Simulation summary

Si(100)-(2×1), with one H on each dimer atom, carrying the product of Si-H* + Ru(cymene)(chd) → Si-Ru(cymene)(chd·H)*, reaction Ru(cymene)(chd·H)* + H2 → Ru(chd·H)(H2)* + cymene (with further changes of bonds), in-plane cell area 1.18 nm² by optB88-vdW//r2SCAN+rVV10 (remark: not checked against measurements; other bonds change too; the gaseous product is hardly bound there; the precursor's own reaction is doubtful) → ΔE, separated reactants → adsorbed products 0.21 eV
amorphous HfO2 with 6.7 OH/nm², reaction O-H* + SiH3(nBu) → O-SiH2(nBu)* + H2 (SiH3(nBu) = butylsilane), 10 Pa gas pressure, 1.19 nm² cell by transition-state theory on r2SCAN+rVV10 (remark: this method missed its lab check on sticking probabilities; a lower path may exist; one patch of a glass that a learned potential made) → log10(net TOF / s⁻¹) at 150 °C, without competing reactions -5.1, log10(net TOF / s⁻¹) at 250 °C, without competing reactions -4.6, log10(net TOF / s⁻¹) at 350 °C, without competing reactions -4.2, log10(net TOF / s⁻¹) at 450 °C, without competing reactions -3.9
bare ruthenium(0001), tricarbonyl(trimethylenemethane)ruthenium adsorbed on a full inhibitor layer of imidazole (bound by imidazole → C3H3N2* + ½ H2; 4.4 per nm²), less one molecule per cell,, 10 Pa gas pressure, 1.57 nm² cell by transition-state theory on rev-vdW-DF2//r2SCAN+rVV10 (remark: not checked against measurements; with estimated vibrations) → log10 of the fractional coverage of physisorbed or chemisorbed intact molecules in equilibrium with the gas at 250 °C, not counting reactions -8.3
bare (100) face of TiN, reaction [CH3S]* + Mo(CO)6 → [CH3S]Mo(CO)5* + CO at a full inhibitor layer of methanethiol (bound by MeSH → CH3S* + ½ H2; 6.2 per nm²), less one molecule per cell,, 10 Pa gas pressure, 1.78 nm² cell by transition-state theory on rev-vdW-DF2//r2SCAN+rVV10 (remark: not checked against measurements; with estimated vibrations) → activation energy for reaction out of the adsorbed state from the Arrhenius equation at 250 °C 1.53 eV, log10 of the rate constant from the adsorbed state in s⁻¹ at 250 °C -4.2, log10(k_rev/s⁻¹) at 250 °C 8.5, log10 of the reaction probability at 250 °C -18.7
bare cobalt(0001), tricarbonyl(trimethylenemethane)ruthenium adsorbed on a full inhibitor layer of trimethoxy(propyl)silane (bound by Si(nPr)(OMe)3 → SiC6H15O3* + ½ H2; 1.4 per nm²), less one molecule per cell,, in-plane cell area 1.47 nm² by r2SCAN+rVV10 → nearest-neighbor distance from the molecule's C to surface Co 1.88 angstrom, nearest-neighbor distance from the molecule's Ru to surface Co 2.37 angstrom, vertical position of the precursor's Ru atom relative to the topmost non-hydrogen atom of the unperturbed layer, positive above -2.0 angstrom, sum of the Bader net atomic charges over the adsorbed molecule -2.38 e
alpha-cristobalite SiO2(101) with 4.9 surface OCH3 sites/nm², HfCl4 adsorbed, 10 Pa gas pressure, 1.63 nm² cell by transition-state theory on r2SCAN+rVV10 (remark: not checked against measurements) → log10 of the fractional coverage of physisorbed or chemisorbed intact molecules in equilibrium with the gas at 250 °C, not counting reactions -3.7
bare molybdenum(110), reaction Si(NCO)4 → Si(NCO)3* + NCO* at a full inhibitor layer of aniline (bound by aniline → C6H6N* + ½ H2; 2.6 per nm²), in-plane cell area 1.54 nm² by r2SCAN+rVV10 (remark: not checked against measurements) → ΔE, separated reactants → adsorbed products 0.35 eV
bare W(110), reaction MoCp2H2 → MoH(C5H5)2* + H* (MoCp2H2 = bis(cyclopentadienyl)dihydridomolybdenum) at a full inhibitor layer of aniline (bound by aniline → C6H6N* + ½ H2; 2.7 per nm²), 1.48 nm² cell, gas at 10 Pa by transition-state theory on rev-vdW-DF2//r2SCAN+rVV10 (remark: not checked against measurements; a higher saddle may lie on the way; from a constrained structure, not a true saddle; other bonds change too; the inhibitors move aside, over an unknown barrier; the top may be a constrained point on the way into the layer; with estimated vibrations) → activation energy for reaction out of the adsorbed state from the Arrhenius equation at 250 °C 1.11 eV, log10 of the rate constant from the adsorbed state in s⁻¹ at 250 °C 1.4, log10 of the reaction probability at 250 °C -9.3
bare copper(110), reaction MoCl5 → MoCl4* + Cl*, in-plane cell area 1.08 nm² by r2SCAN+rVV10 (remark: this method missed its lab check on barriers; the saddle may be that of another motion) → activation barrier from the adsorbed state 0.29 eV, saddle-point energy relative to the isolated reactants -4.92 eV
β-Si3N4(0001) with 6.0 OH and 6.0 NH per nm², carrying the product of O-H* + RuCpEt(CO)2 → O-Ru(C5H5)(CO)2* + C2H6, reaction Ru(C5H5)(CO)2* + H2 → RuH(CO)2* + CpH, 10 Pa gas pressure, 1.50 nm² cell by transition-state theory on HSE06-D3(BJ)//r2SCAN+rVV10 (remark: not checked against measurements; a lower path may exist; the slab has a lower form; with estimated vibrations) → log10(net TOF / s⁻¹) at 150 °C, without competing reactions -19.1, log10(net TOF / s⁻¹) at 250 °C, without competing reactions -14.8, log10(net TOF / s⁻¹) at 350 °C, without competing reactions -11.8, log10(net TOF / s⁻¹) at 450 °C, without competing reactions -9.7
clean (010) surface of orthorhombic NiSi (Pnma, b < a and b < c), bis(cyclopentadienyl)ruthenium adsorbed, 10 Pa gas pressure, 1.13 nm² cell by transition-state theory on optB88-vdW//r2SCAN+rVV10 (remark: not checked against measurements; the adsorbed molecule has a nearly broken bond; the slab has a lower form) → log10 of the fractional coverage of physisorbed or chemisorbed intact molecules in equilibrium with the gas at 250 °C, not counting reactions 0.0